Computed values

MoO2F2 (Cmcm)
functional: r2SCAN + SOC
r²SCAN bandgap including SOC: 3.30 eV

Rb2GaF5 (P4/mmm)
functional: r2SCAN + SOC
r²SCAN bandgap including SOC: 6.66 eV

RbAgThTe3 (Cmcm)
functional: r2SCAN + SOC
r²SCAN bandgap including SOC: 1.48 eV

Cs2Bi2Ga2O7 (P-3m1)
functional: r2SCAN + SOC
r²SCAN bandgap including SOC: 3.73 eV